Computed values

Crystal, Space group, Case, Method, Remark, Surface energy [J/m²]
bcc Li, -, "(110)-oriented surface, film 7.3 angstroms in thickness", BLYP, -, 0.35
Cd3SeS2, "Imm2, no. 44", "(100)-oriented surface, film 8.4 angstroms in thickness", r2SCAN+D3(BJ), doubtful: it includes the strain energy of another functional's geometry, 0.53